DFT results

Sc4Au3In (R-3m), +2% biaxial strain in the (10-10) plane, other dimensions held by DFT (PBEsol) (remark: without LO-TO splitting) → highest-frequency Γ mode without LO–TO splitting 211 cm^-1
hexagonal NiRu2Mo (P-6m2) by HSEsol (remark: without LO-TO splitting) → highest-frequency Γ mode without LO–TO splitting 247 cm^-1
cubic InCu4La (F-43m), -2% biaxial strain parallel to (001) by DFT (r2SCAN) (remark: without LO-TO splitting) → highest-frequency Γ mode without LO–TO splitting 226 cm^-1
MgAg2GeSe4 (I-4), +1.6% uniaxial strain along [100] by DFT (r2SCAN) (remark: without LO-TO splitting) → highest-frequency Γ mode without LO–TO splitting 282 cm^-1
TiS2 (P42/mnm) by LDA+U (remark: without LO-TO splitting) → highest-frequency Γ mode without LO–TO splitting 405 cm^-1
monoclinic Zr2Cu (C2/m) by PET-MAD-S 1.6 (machine-learned potential) (remark: without LO-TO splitting) → highest-frequency Γ mode without LO–TO splitting 228 cm^-1
Ge3Si4C7 (R3m) by DFT (r2SCAN) (remark: without LO-TO splitting) → highest-frequency Γ mode without LO–TO splitting 922 cm^-1
tetragonal Bi2Ca4O (I4/mmm), +4.5% [100]/[001] shear strain by PBEsol+D3(BJ) (remark: without LO-TO splitting) → highest-frequency Γ mode without LO–TO splitting 345 cm^-1
tetragonal AgYO (P4/nmm), fixed LaAgO cell by DFT (PBEsol) (remark: without LO-TO splitting) → highest-frequency Γ mode without LO–TO splitting 467 cm^-1
trigonal GaAl2In3Sb6 (P31m), (0001)-plane biaxial strain: +1.5%, cell clamped out of plane by DFT (r2SCAN) (remark: without LO-TO splitting) → highest-frequency Γ mode without LO–TO splitting 295 cm^-1
monoclinic Pt2ZnSi2 (C2/m) by hybrid DFT (HSE06) (remark: without LO-TO splitting) → highest-frequency Γ mode without LO–TO splitting 451 cm^-1
tetragonal MgSrSb (I4/mmm) by DFT (PBEsol) (remark: without LO-TO splitting) → highest-frequency Γ mode without LO–TO splitting 227 cm^-1